Computed values

Compound  Symmetry  System  Functional  Remark  Result  lab value
CuGaI₃Br  P1  -  DFT-HSE06  -  computed band gap 3.0 eV  -
CaAl₂Si₂  P-3m1  -  DFT-r2SCAN  metallic, and in good metals electrons carry most of the heat  bulk over shear modulus 1.42; longitudinal sound speed 7.39 km/s; transverse sound speed 4.46 km/s; mean sound speed 4.93 km/s; Debye temperature 531 K; minimum lattice thermal conductivity 1.2 W/(m K)  Debye temperature 390 K (CaAl2Si2 type, calorimetric, relaxation calorimetry)
CsRuCl₆  R-3m  -  r²SCAN+rVV10  -  hole mass (in the ab plane) 1.5 m_e; hole mass (along c) 4.9 m_e  -
Fe₃Ni₃Pt₂  Pmmm  -  r²SCAN + spin-orbit coupling  -  magnetic anisotropy constant 2.67 MJ/m³; magnetic anisotropy energy 0.28 meV per magnetic atom; magnetic anisotropy field 4.7 T; magnetic hardness parameter 1.28; bound on the energy product 409 kJ/m³; spin magnetisation 1.43 T  -
BaDy₂CoO₅  Immm  -  r²SCAN+U  -  elastic constant (C11) 288 GPa; elastic constant (C12) 57.0 GPa; elastic constant (C13) 115 GPa; elastic constant (C22) 285 GPa; elastic constant (C23) 73.1 GPa; elastic constant (C33) 249 GPa  -
Sc₃Hf₂Cu₃  Immm  -  DFT-r2SCAN  -  volume 18 Å³/atom  -
Na2ZrBr6  R-3  -  r²SCAN+rVV10  -  electrons per atom (filled shells, Zr 4d) 2.5; electrons per atom (filled shells, Br 4p) 5.4; band centre from the valence band top (filled shells, Br 4p) -1.38 eV  -
Rb3LiCd2H8  P-3m1  -  DFT-r2SCAN  -  mean Bader basin volume (Rb) 28.2 Å³; mean Bader basin volume (Li) 4.3 Å³; mean Bader basin volume (Cd) 24.3 Å³; mean Bader basin volume (H) 13.8 Å³  -
C12H2AgBr2N4  P-1  -  DFT-r2SCAN  -  r2SCAN gap without the coupling 0.32 eV  -
C₈H₁₂Li₂N₂O₁₃  P2₁/m  -  DFT-HSE06  -  computed band gap 4.1 eV  -
Sr₂Mg₄Zn₃Al  P-4m2  -  DFT-r2SCAN  -  resistivity times mean free path along worst axis 19.6 ×10⁻¹⁶ Ω m²  -
K₂TeBr₂Cl₄  I4/m  -  r²SCAN+rVV10  -  hole mass (in the ab plane) 2.7 m_e; hole mass (along c) 0.79 m_e  -
HfZr₂Sb₂  P4/mbm  -  DFT-r2SCAN  -  electrons per atom (filled shells, Sb 5p) 3.5; band centre from the Fermi level (filled shells, Sb 5p) -4.10 eV  -
EuGa₂Se₂S₂  Cccm  -  r²SCAN+rVV10  -  quadrupole coupling size (Ga) 12.9 MHz; highest NQR line (Ga) 6.46 MHz; field gradient Vzz (Se) -20.7 ×10²¹ V/m²; field gradient's asymmetry (Se) 0.53; field gradient Vzz (S) -8.89 ×10²¹ V/m²; field gradient's asymmetry (S) 0.59  -
Cu2PtO4  C2/m  -  r²SCAN+U  -  nearest neighbours (Cu–O) 1.87 Å; nearest neighbours (Pt–O) 2.01 Å  -
NbTe₂  P6₃/mmc  -  r²SCAN+rVV10  -  permittivity at 633 nm (ε1) 14; permittivity at 633 nm (ε2) 7.4  -
Pd₂AgGa₈  C2/m  -  DFT-r2SCAN  -  volume 18 Å³/atom  -
Bi₃NbO₇  P-1  -  DFT-r2SCAN  -  bulk over shear modulus 1.72; longitudinal sound speed 4.21 km/s; transverse sound speed 2.41 km/s; mean sound speed 2.68 km/s; Debye temperature 324 K; minimum lattice thermal conductivity 0.83 W/(m K)  -
La3NbO7  Pnma  -  r²SCAN + spin-orbit coupling  -  valence spin splitting 0.00 meV; valence spin splitting coefficient α 0.00 eV Å; conduction spin splitting 0.00 meV; conduction spin splitting coefficient α 0.00 eV Å  -
Y₄IrSeS₂  P2/m  193Ir nuclear gamma resonance (NGR) spectrum  DFT-r2SCAN  -  isomer shift against Ir metal (Ir) 3.31 mm/s  -
Ca₂AgAu  Pmc2₁  -  DFT-r2SCAN  -  mean Bader basin volume (Ca) 15.4 Å³; mean Bader basin volume (Ag) 34.6 Å³; mean Bader basin volume (Au) 37.8 Å³  -
Ag₅OF₅  C2/m  -  DFT-r2SCAN  -  electrons per atom (filled shells, Ag 4d) 9.7; band centre from the Fermi level (filled shells, Ag 4d) -2.32 eV; electrons per atom (filled shells, O 2p) 4.9; band centre from the Fermi level (filled shells, O 2p) -3.93 eV; electrons per atom (filled shells, F 2p) 5.7; band centre from the Fermi level (filled shells, F 2p) -4.22 eV  -
CrMoSe₂S₂  P-6m2  -  r²SCAN+rVV10 shifted to the HSE06 gap  -  computed onset above band gap 0.55 eV; onset of direct absorption at 10 per μm 0.82 eV; direct absorption at 589 nm 16 per μm; efficiency of an ideal solar cell 0.5 μm thick by direct absorption 1.8 %  -
AgPd2Te2  C2/m  -  DFT-r2SCAN  -  states at Fermi level with spin-orbit coupling 0.70 per eV per atom  -